Computed values

the study of doping limits (r2SCAN, against HSE06's band edges) predicts that NdCuS2 (P21/c) has an n-type dopability limit below the conduction-band minimum (CBM) of 0.93 eV and a p-type pinning level E$_{pin}$ − E$_{VBM}$ of -0.07 eV.

the study of doping limits (r2SCAN, against HSE06's band edges) gives Li$_2$SiO$_3$ (Cmc2$_1$, #36) an n-type dopability limit below the conduction-band minimum (CBM) of 0.92 eV and a p-type pinning level E$_{pin}$ − E$_{VBM}$ of 1.06 eV.

the study of doping limits (r2SCAN+rVV10, against HSE06's band edges) gives Ga$_5$AgSe$_8$ (Amm2, #38) an n-type dopability limit below the conduction-band minimum (CBM) of 0.35 eV and a p-type pinning level E$_{pin}$ − E$_{VBM}$ of 0.04 eV.

the study of doping limits (r2SCAN+rVV10, against HSE06's band edges) predicts that wurtz-stannite MgCu$_2$SiS$_4$ has an n-type dopability limit below the conduction-band minimum (CBM) of 2.05 eV, a p-type pinning level E$_{pin}$ − E$_{VBM}$ of 0.14 eV and a larger of the n-type and p-type doping limits of 2.05 eV.

the study of doping limits (r2SCAN, against HSE06's band edges) gives YWN3 (C2/c) an n-type dopability limit below the conduction-band minimum (CBM) of -0.24 eV and a p-type pinning level E$_{pin}$ − E$_{VBM}$ of 1.44 eV.

the study of doping limits (r2SCAN, against HSE06's band edges) predicts that ordered ZnSe$_{0.5}$S$_{0.5}$ (P$\bar{4}$m2, #115) has an n-type dopability limit below the conduction-band minimum (CBM) of -0.03 eV and a p-type pinning level E$_{pin}$ − E$_{VBM}$ of -0.41 eV.

the study of doping limits (r2SCAN+rVV10, against HSE06's band edges) predicts that NdH2Br (R-3m) has an n-type dopability limit below the conduction-band minimum (CBM) of -0.07 eV.

the study of doping limits (r2SCAN+rVV10, against HSE06's band edges) predicts that Pd$_3$P$_2$S$_8$ (P$\bar{3}$m1, #164) has an n-type dopability limit below the conduction-band minimum (CBM) of 0.22 eV.

the study of doping limits (r2SCAN+rVV10, against HSE06's band edges) gives Sr4Sn2Se9 (Pbam) an n-type dopability limit below the conduction-band minimum (CBM) of 0.082 eV and a p-type pinning level E$_{pin}$ − E$_{VBM}$ of 0.20 eV.

the study of doping limits (r2SCAN+rVV10, against HSE06's band edges) predicts that In$_2$CuPS$_2$ (I$\bar{4}$m2, #119) has an n-type dopability limit below the conduction-band minimum (CBM) of -0.295 eV and a p-type pinning level E$_{pin}$ − E$_{VBM}$ of 0.44 eV.

the study of doping limits (r2SCAN+rVV10, against HSE06's band edges) predicts that Sc$_2$MgS$_4$ (Fd$\bar{3}$m, #227) has an n-type dopability limit below the conduction-band minimum (CBM) of -0.15 eV and a p-type pinning level E$_{pin}$ − E$_{VBM}$ of 0.41 eV.

the study of doping limits (r2SCAN+rVV10, against HSE06's band edges) predicts that SnZnSbAs (Cc, #9) has an n-type dopability limit below the conduction-band minimum (CBM) of -0.08 eV, a p-type pinning level E$_{pin}$ − E$_{VBM}$ of -0.40 eV and a minimum of the electron and hole doping limits of -0.40 eV.

the study of doping limits (r2SCAN, against HSE06's band edges) gives SnK$_2$O$_3$ (Pnma, #62) an n-type dopability limit below the conduction-band minimum (CBM) of -0.45 eV.

the study of doping limits (r2SCAN+rVV10, against HSE06's band edges) predicts that Ba$_5$P$_4$ (Cmce, #64) has an n-type dopability limit below the conduction-band minimum (CBM) of 0.30 eV and a p-type pinning level E$_{pin}$ − E$_{VBM}$ of -0.13 eV.

the study of doping limits (r2SCAN+rVV10, against HSE06's band edges) gives CuZn2AlSe4 (I-42m) an n-type dopability limit below the conduction-band minimum (CBM) of 0.98 eV, a p-type pinning level E$_{pin}$ − E$_{VBM}$ of 0.27 eV and a minimum of the electron and hole doping limits of 0.27 eV.

the study of doping limits (r2SCAN, against HSE06's band edges) predicts that BaCaSn (Pnma) has an n-type dopability limit below the conduction-band minimum (CBM) of -0.83 eV and a p-type pinning level E$_{pin}$ − E$_{VBM}$ of -0.42 eV.